{"formula": "GaNb2Zr", "sg": "Cmcm", "xc": "DFT-r2SCAN", "mean atomic volume [Å³/atom]": 18.7}